DFT results

molecular O₂ at an interstitial site in a-InGaZnO₄, at a site beside a void where it rests at charge 0 as a triplet O2 molecule, with O bonded to no metal, and O bonded to no metal
functional: HSE06 (relaxed in HSE06)
remark: a learned potential made the glass; not checked against measurements, and a related check on crystals missed; one site in one model; includes a lasting rearrangement of the glass
(0/2-) transition level below the conduction band: 0.44 eV
(0/-) acceptor level below the conduction band: 0.41 eV
(-/2-) double acceptor level below the conduction band: 0.47 eV

bare Ru(0001), H2 adsorbed on a full inhibitor layer of (dimethylamino)trimethylsilane (bound by SiMe3(NMe2) → SiC5H14N* + ½ H2; 1.9 per nm²), 1.57 nm² cell
functional: r²SCAN+rVV10
remark: includes a rearrangement of the surface; the adsorbed molecule has a nearly broken bond
nearest-neighbor distance from the molecule's H to surface Ru: 1.68 Å
maximum H-H bond elongation in the molecule upon adsorption: 31 %
net Bader charge on the adsorbed molecule: -0.11 e

CH₂* + O* -> CH* + OH* on Mo (110)
functional: harmonic transition-state theory on optB88-vdW//rev-vdW-DF2
remark: the same calculation in rev-vdW-DF2 missed its lab check on barriers
log10(kf/s⁻¹) at 200 °C, per site at unit coverages: 0.8
log10(kf/s⁻¹) at 300 °C, per site at unit coverages: 2.9
log10(kf/s⁻¹) at 400 °C, per site at unit coverages: 4.3
lg(k_rev/s⁻¹) at 300 °C, site-normalised, unit coverages: 6.8

RuAl(110) slab, initially bare, with N surface coverage of 1.0 atoms per square nanometre, reaction 1/2 N2(g) → N(surface), 1.00 nm² cell
functional: rev-vdW-DF2//r²SCAN+rVV10
remark: r2SCAN+rVV10 missed its lab check; r2SCAN+rVV10's magnetism here may be an artefact
mean energy of reaction for building up this coverage from zero: -0.86 eV